Calculated properties

Task: estimate the PBE result for Li2NbTaO6 (R3).
Answer: volume 11.5 A^3/atom

Q: What does PBEsol give for ordered Zr$_{0.25}$Ti$_{0.75}$O$_2$ (Pm) (+2% uniaxial strain parallel to [100])?
A: The longest Zr bond length in the first coordination shell is 2.134 Å and the mean ε$_{trans}$ is -0.592 %.

Q: What does PBEsol give for ordered W$_{0.6}$Mo$_{0.4}$Si$_2$ (C2/m) (+2% uniaxial strain parallel to [010])?
A: The D(E) averaged from about 0.4 eV below to about 0.4 eV above E$_F$ is 0.127 states/eV per atom, the strain energy is 6.180 meV per atom and the σ (uniaxial, tension positive) is 7.398 GPa.

Task: estimate the PBEsol result for gamma-Y2Si2O7 (P21/c) (-1.5% biaxial strain in the (001) plane).
Answer: reciprocal of the direction-averaged inverse hole effective mass 2.094 m_e, strain energy 4.276 meV per atom and mean in-plane normal stress in the tension-positive convention -3.533 GPa

Task: estimate the PET-OMAD-S (machine-learned potential) result for B$_2$FeNi (Pmn2$_1$) ((001) biaxial strain, ε = -1%).
Answer: volume 7.6 A^3/atom

Q: What does MACE-MPA-0 (machine-learned potential) give for Co10B4CTe (I422)?
A: The second-order elastic constant C$_{44}$ is 63.22 GPa.

Task: estimate the GFN1-xTB (tight binding) result for ordered Sn$_{0.5}$Ge$_{0.5}$Si$_2$N$_4$ (Pm) ((001) biaxial strain, ε = -1.5%).
Answer: strain energy 4.618 meV per atom and mean in-plane normal stress in the tension-positive convention -4.239 GPa

Task: estimate the PBEsol result for IrZr (Pm$\bar{3}$m).
Answer: E$_{form}$ -0.76 eV per atom

Q: What does MACE-MPA-0 (machine-learned potential) give for BaSn$_5$ (P6/mmm)?
A: The frequency of the lowest Γ-point optical mode (negative values denote imaginary frequencies) is 38.46 cm^-1.

Q: What does PBE give for ordered Ta$_{0.25}$Nb$_{0.75}$S$_2$ (P2/m) (remark: doubtful: it includes the strain energy of another functional's geometry)?
A: The E$_{form}$ is -1.01 eV per atom.

Task: estimate the r2SCAN result for MoSeTe (P$\bar{6}$m2) (+2.25% (0001) biaxial strain, out-of-plane dimension fixed).
Answer: electron effective mass m* 0.65 m_e

Q: What does PBE give for L12 NiPt$_3$ (Pm$\bar{3}$m) ((110) biaxial strain, ε = -2.4%)?
A: The ρ$_{calc}$ is 18.74 g/cm^3, the average nearest-neighbor distance is 2.674 Å, the d$_{min}$(Pt–first shell) is 2.674 Å and the longest Pt bond length in the first coordination shell is 2.822 Å.

Q: What does PBEsol give for a 2D slab of Bi$_2$S$_3$ (under an in-plane biaxial strain of +3.6%)?
A: The electron affinity is 5.78 eV.

Q: What does LDA give for spinel MgO$_4$V$_2$ (Fd$\bar{3}$m) (remark: not the ground state; doubtful)?
A: The D(E) averaged from about 0.4 eV below to about 0.4 eV above E$_F$ is 0.697 states/eV per atom and the spin polarization near the Fermi level is 68.50 %.

Task: estimate the PBEsol result for SnGe (P63mc).
Answer: E$_{form}$ 0.04 eV per atom

Q: What does PBE give for S$_3$SnSr (R3m)?
A: The theoretical band gap E$_g$ is 0.33 eV.

Task: estimate the PBEsol result for hcp Cd (P63/mmc) (at 1.5 GPa).
Answer: D(E) averaged from about 0.2 eV below to about 0.2 eV above E$_F$ 0.215 states/eV per atom and average electron speed at the Fermi level 14.41 10⁵ m/s

Task: estimate the GFN1-xTB (tight binding) result for GeSi3C3Sn (P3m1) (at 4.5 GPa).
Answer: volume 13.7 A^3/atom

Q: What does LDA give for ordered Mg$_{0.75}$Cd$_{0.25}$S (P$\bar{4}$3m) ((111) biaxial strain, ε = -1.5%)?
A: The reciprocal of the direction-averaged inverse hole effective mass is 0.572 m_e.

Task: estimate the PBEsol+D3(BJ) result for Cu2SeBr2 (Pmmm).
Answer: D(E) averaged from about 0.2 eV below to about 0.2 eV above E$_F$ 0.800 states/eV per atom

Task: estimate the PBEsol result for FeNaO$_8$S$_2$ (C2/m).
Answer: magnetic moment per atom 0.42 μB per atom

When CaO3Ti (orthorhombic perovskite, Pnma) is measured, the smallest direct gap is 3.5 eV (Gamma-Gamma, approximate).
Q: What does B3LYP give for cubic CaO$_3$Ti (Pm$\bar{3}$m)?
A: The theoretical E$_g$ (direct) is 4.108 eV.

Q: What does EAM (force field) give for AlNi (R$\bar{3}$m) (remark: without LO-TO splitting)?
A: The highest Γ-point phonon frequency is 372 cm^-1.

Task: estimate the PBE result for Zr2SSe3 (P3m1) (remark: doubtful: it includes the strain energy of another functional's geometry).
Answer: E$_{form}$ -1.24 eV per atom